First-principles data

At the r²SCAN+rVV10 level, Ac3K2Te4 (P-3m1) shows a mass per unit volume of 5.39 g/cm3, a ΔE vs. competing phases of 30 meV atom⁻¹, an energy of cohesion of 4.15 eV per atom and a DOS at the Fermi level of 0.43 per eV per atom.

According to r²SCAN+rVV10, Y4GeTe4 (P-3m1) has a mass per unit volume of 5.54 g/cm3, a ΔE vs. competing phases of 54 meV atom⁻¹ and an energy of cohesion of 5.02 eV per atom.

At the r2SCAN level, YNi2Al5 (Immm) shows a mass per unit volume of 4.39 g/cm3, a ΔE vs. competing phases of 10 meV atom⁻¹, an energy of cohesion of 4.53 eV per atom and a DOS at the Fermi level of 0.28 per eV per atom.

At the r2SCAN level, H7LaNi2 (P6/mmm) shows a mass per unit volume of 5.60 g/cm3, a ΔE vs. competing phases of 140 meV atom⁻¹, an energy of cohesion of 3.24 eV per atom and a DOS at the Fermi level of 0.15 per eV per atom.

At the r2SCAN level, Co3GeMn2 (Immm) shows a mass per unit volume of 8.66 g/cm3, an energy of cohesion of 4.31 eV per atom and a DOS at the Fermi level of 0.37 per eV per atom.

At the PBE level, Cl6CsTa (R-3) shows a mass per unit volume of 3.23 g/cm3, a ΔE vs. competing phases of 6 meV atom⁻¹ and an energy of cohesion of 3.81 eV per atom.

At the r²SCAN+U level, MnO6Sr2W (I4/m) shows a mass per unit volume of 6.54 g/cm3 and a ΔE vs. competing phases of -38 meV atom⁻¹. In the lab, MnO6Sr2W (cubic, (NH4)3FeF6 type, Fm-3m) shows a density of 6.59 g/cm³ (calculated from lattice constant).

At the r2SCAN level, Y2ScAl3 (P63/mmc) (no spin) shows a mass per unit volume of 3.78 g/cm3, an energy of cohesion of 4.33 eV per atom and a DOS at the Fermi level of 0.50 per eV per atom.

According to optB86b-vdW, Na2AgBr3 (P-3m1) has a mass per unit volume of 4.29 g/cm3 and a ΔE vs. competing phases of 11 meV atom⁻¹.

At the r2SCAN level, LiTi2Cu4In (R-3m) shows a mass per unit volume of 6.97 g/cm3, an energy of cohesion of 3.69 eV per atom and a DOS at the Fermi level of 0.50 per eV per atom.

According to r²SCAN+rVV10, HfNNaO (P2_1/m) has a mass per unit volume of 7.72 g/cm3 and an energy of cohesion of 6.12 eV per atom.

According to r2SCAN, LiNbIrIn (F-43m) has a mass per unit volume of 10.65 g/cm3 and an energy of cohesion of 4.91 eV per atom.

At the PBE level, ZrNi4P2 (P42/mnm) shows a mass per unit volume of 7.46 g/cm3, a ΔE vs. competing phases of -31 meV atom⁻¹, an energy of cohesion of 5.42 eV per atom and a DOS at the Fermi level of 0.90 per eV per atom.

According to r2SCAN, Co2Mn6N (I4/mmm) has a mass per unit volume of 6.96 g/cm3, an energy of cohesion of 3.94 eV per atom and a DOS at the Fermi level of 0.365 per eV per atom.

According to PBE, AlF6LiRb2 (R-3m) has a mass per unit volume of 3.69 g/cm3 and an energy of cohesion of 4.53 eV per atom.

According to r²SCAN+rVV10, ClF5Sc2 (Amm2) has a mass per unit volume of 2.31 g/cm3, a ΔE vs. competing phases of 36 meV atom⁻¹ and an energy of cohesion of 5.72 eV per atom.

According to r²SCAN+rVV10, CsI3Sn (P6_3/mmc) has a mass per unit volume of 4.54 g/cm3, a ΔE vs. competing phases of 33 meV atom⁻¹ and an energy of cohesion of 2.76 eV per atom.

According to r²SCAN+rVV10, BIO3Sn2 (P321) has a mass per unit volume of 4.83 g/cm3, a ΔE vs. competing phases of 33 meV atom⁻¹ and an energy of cohesion of 4.96 eV per atom.

At the r2SCAN level, Ni3Sb2Te2 (Cm) shows a mass per unit volume of 8.08 g/cm3, a ΔE vs. competing phases of 60 meV atom⁻¹, an energy of cohesion of 3.58 eV per atom and a DOS at the Fermi level of 0.47 per eV per atom.

According to r2SCAN, AuBi2Gd3Tm3 (P-62m) has a mass per unit volume of 10.36 g/cm3, a ΔE vs. competing phases of -23 meV atom⁻¹ and a DOS at the Fermi level of 0.45 per eV per atom.

At the PBE level, LuOs2Si2 (I4/mmm) shows a mass per unit volume of 12.29 g/cm3, a ΔE vs. competing phases of -72 meV atom⁻¹, an energy of cohesion of 6.68 eV per atom and a DOS at the Fermi level of 0.57 per eV per atom.

According to r²SCAN+rVV10, LaRuSi (P4/nmm) has a mass per unit volume of 6.98 g/cm3, a ΔE vs. competing phases of -36 meV atom⁻¹, an energy of cohesion of 6.08 eV per atom and a DOS at the Fermi level of 0.73 per eV per atom.

According to r2SCAN, LuO4U (P4/mbm) has a mass per unit volume of 10.59 g/cm3, a ΔE vs. competing phases of 13 meV atom⁻¹ and an energy of cohesion of 7.28 eV per atom.

At the r2SCAN level, B2Be (P6_3mc) shows a mass per unit volume of 2.60 g/cm3, a ΔE vs. competing phases of 252 meV atom⁻¹, an energy of cohesion of 5.25 eV per atom and a DOS at the Fermi level of 0.03 per eV per atom. Experimentally, B2Be (hexagonal, P6/mmm) has a density of 2.42 g/cm³ (theoretical density).